A sheet of SbVSe4 (on the lattice of SbNbSe4) was studied in DFT-PBEsol, where its N(E) within ~0.2 eV of E_F equals 0.662 states/eV per atom, its spin polarization near the Fermi level equals 39.78 % and its maximum local spin moment equals 0.811 μ_B.